Q: What does TASK give for a Si dangling bond (backed by three O) near the interface of nitrided SiO2 on Si0.75Ge0.25(110) strained to Si (6.1 Å into the amorphous SiO2 from interface 1) (remark: one site in one model; one charge is only metastable; the same calculation in HSE06 missed its lab check)?
A: The +1/0 CTL relative to the Si<sub>0.75</sub>Ge<sub>0.25</sub> VBM is -0.26 eV and the 0/-1 CTL relative to the Si<sub>0.75</sub>Ge<sub>0.25</sub> VBM is 1.81 eV.

Q: What does hybrid DFT (HSE06) give for the H interstitial at the interface of coherently strained Si<sub>0.75</sub>Ge<sub>0.25</sub> on Si(001) (4.1 Å into the Si from interface 1, bonded to 2 Si at charge +1, bonded to 1 Si at charge -1) (remark: one site in one model; a metastable level; its depth differs with its charge; this method missed its lab check)?
A: The +1/0 CTL relative to the Si<sub>0.75</sub>Ge<sub>0.25</sub> VBM is 0.65 eV, the CTL (+1/0) depth below the Si<sub>0.75</sub>Ge<sub>0.25</sub> CBM is 0.26 eV, the +1/0 trap level above the silicon valence band edge is 0.92 eV and the E<sub>CBM</sub>(Si) − ε(+1/0) is 0.21 eV.

Task: estimate the TASK result for a Si dangling bond (backed by one Ge, one O and one Si) with As in place of the Si near the interface of HfO2/SiO2 on Si0.75Ge0.25(001) strained to Si (0.6 Å into the Si0.75Ge0.25 from interface 1, the upper (001) face of Si0.75Ge0.25 against SiO2) (remark: one site in one model; one charge is only metastable; the same calculation in HSE06 missed its lab check).
Answer: -1/-2 CTL relative to the Si<sub>0.75</sub>Ge<sub>0.25</sub> VBM 0.85 eV